Simulation summary

(1 1 0)-oriented chalcopyrite silver indium diselenide surface [I-42d], 10.9 Å thick film by LAK => computed direct band gap 1.397 eV [measured: bulk AgInSe2 (I-42d): band gap 1.18 eV]
(0 0 1)-oriented MgHf2O5 surface [Cmcm], 10.5 Å thick film by HSEsol => computed direct band gap 5.224 eV